Simulation summary

Cr2Fe3Ge2 (space group R3m); r²SCAN; log moment slope with log volume: 0.83; hydrostatic bulk modulus: 112 GPa
YScFe4 (space group F-43m); r²SCAN; log moment slope with log volume: 0.87; hydrostatic bulk modulus: 103 GPa